Simulation summary

When the (1 0 0) facet of Ba₃Pd₂Ga₂ intermetallic in Immm (8.7 Å slab) is calculated with HSE06, the E_vac − EF is 2.58 eV.

When a Na-on-Zr substitution (9-fold site) in Zr₃Ga₅ intermetallic in Cmcm (1 of 12 replaced) is calculated with HSE06, the energy of substitution is 2.55 eV.

We ran r2SCAN on a neutral Pt vacancy in Sr2PtH4 in I4/mmm (35-atom cell, from the pure elements) and found that its E_form is 2.15 eV.

We ran HSE12s on InGa2Al3Sb6 in R3 and found that its calculated E_gap is 0.96 eV.

When a Cd-on-Al substitution (3-fold site) in π-phase Al₉FeMg₃Si₅ (1 of 18 replaced) is calculated with HSE06 (remark: doubtful: it includes the strain energy of another functional's geometry), the energy of substitution is 0.96 eV.

When the (1 1 0) facet of TiNbMnRu intermetallic in P4mm (10.7 Å slab) is calculated with r2SCAN, the average nearest-neighbour interatomic distance is 2.548 Å, the slab thickness d between the centres of the outermost atoms is 8.765 Å and the smallest interatomic separation is 2.395 Å.

We ran r2SCAN on the (0 1 0) facet of Ca₂ScOsO₆ (calcium scandium osmium oxide) in P2₁/c (11.2 Å slab) (remark: not the ground state) and found that its conduction band minimum below the vacuum level is 4.12 eV.

We ran LDA on a neutral missing Ca atom (site 2 of 3) in Ca₅Y₃S₈ (calcium yttrium sulfide) in R3̄m (32-atom simulation cell) and found that its density of states within about 0.4 eV of the Fermi energy is 0.231 states/eV per atom.

We ran PBEsol on TiVN (titanium vanadium nitride) in P3m1 and found that its lowest zone-center optical phonon frequency (negative if imaginary) is 209.5 cm^-1.

We ran HSE06 on CaMgAl intermetallic in P6̄2m and found that its density of states within about 0.4 eV of the Fermi energy is 0.435 states/eV per atom.

When FeCo₃Pd₂ intermetallic in P3̄m1 is calculated with PBEsol, the average volume per atom is 12.2 Å^3/atom.

We ran r2SCAN+rVV10 on a Pd-on-Ir substitution (4-fold site) in Sr₂MgIr₃Sb₄ (strontium magnesium iridium antimonide) in C222 (1 of 9 replaced) and found that its density of states within about 0.4 eV of the Fermi energy is 0.433 states/eV per atom.

We ran PBEsol on an Ag-on-Pt substitution in Y₄PtIn₃ intermetallic in P4/mmm (1 of 4 replaced) (remark: doubtful) and found that its energy of substitution is 1.51 eV.

When a neutral In antisite on the Sc site (site 2 of 2) in Sc₃In₃Ga₂N₈ (scandium indium gallium nitride) in C2/m (48-atom simulation cell) is calculated with PBE0, the calculated largest spacing between adjacent energy levels near the Fermi level is 3.111 eV and the calculated energy separation between the highest filled and lowest empty states is 3.111 eV.

When Ba₂Hf₃O₁₂Pb₂Zr in P4̄m2 is calculated with SevenNet-l3i5 (machine-learned potential), the highest phonon frequency at q = 0 for the cell used in the calculation is 793.4 cm^-1.

When a neutral missing Rb atom in CsRbCa₂Bi₂ intermetallic in P4mm (24-atom simulation cell) is calculated with r2SCAN, the maximum atomic displacement in the host lattice is 0.108 Å.

We ran r2SCAN on Ba2SrAu6 in P6/mmm and found that its density of states within about 0.2 eV of the Fermi energy is 0.300 states/eV per atom.

We ran HSE06 on the (1 1 0) facet of RuPtNi₃Al₅ intermetallic in P4mm (8.4 Å slab) and found that its density of states within about 0.2 eV of the Fermi energy is 0.394 states/eV per atom.

When Ge at a substitutional site in hcp Al in P6₃/mmc (doped with 1.39% germanium) is calculated with LDA (remark: doubtful), the density of states within about 0.4 eV of the Fermi energy is 0.468 states/eV per atom.

We ran r2SCAN on BaAgGaGe₂ (barium silver gallium germanide) in I4̄m2 and found that its E_f is -0.39 eV atom⁻¹.

We ran MS1 on a neutral In vacancy (site 2 of 4) in In6NAs5 in Cm (36-atom cell, from the pure elements) (remark: doubtful: it includes the strain energy of another functional's geometry) and found that its E_form is 3.14 eV.

We ran HSE06 on the (1 0 0) facet of SrAuZn₃ intermetallic in I4mm (8.5 Å slab) and found that its density of states within about 0.2 eV of the Fermi energy is 0.455 states/eV per atom.

When FeGe₂Mn₄N₂V in I422 is calculated with LAK (remark: doubtful: it includes the strain energy of another functional's geometry), the energy relative to the composition-weighted average of Mn₂FeGeN and Mn₂VGeN in their I4/mcm forms is -197.7 meV/atom.

When neutral H at an interstitial site in AsCuO₄ in I4̄ (24-atom simulation cell) is calculated with HSE06, the calculated largest spacing between adjacent energy levels near the Fermi level is 2.011 eV, the calculated energy separation between the highest filled and lowest empty states is 2.011 eV, the total spin magnetic moment of the cell is 1 Bohr magnetons and the largest atomic spin magnetic moment is 0.769 Bohr magnetons.